With r²SCAN+rVV10, we obtain for a free-standing (100) film of 2 cation layers cut from polar orthorhombic (Pca21) ZrO2 (polar axis c, bare) (remark: not checked against measurements; the film left that phase as it relaxed, and what it became depends on the search) a vertical distance from cation layer 1 to cation layer 2, counted from the surface and averaged over the upper and lower faces of 2.673 Å.

Calculations on a substrate-free Hf0.5Zr0.5O2 film 5 cation layers thick, cut parallel to the (101) plane of the tetragonal P42/nmc crystal (indexed with a = 3.6 Å, b = 3.6 Å, c = 5.2 Å, Hf and Zr on alternating planes, each surface with 4 added O in peroxide form per 45 Å²) with r²SCAN+rVV10 (remark: not checked against measurements; it may have no barrier to the lower form; only metastable) yield a separation of cation layers 1 and 2 (layer 1 at the face with the higher vacuum level) of 3.104 Å, a separation of cation layers 2 and 3 (layer 1 at the face with the higher vacuum level) of 2.991 Å, a separation of cation layers 3 and 4 (layer 1 at the face with the higher vacuum level) of 2.985 Å and a separation of cation layers 4 and 5 (layer 1 at the face with the higher vacuum level) of 3.043 Å.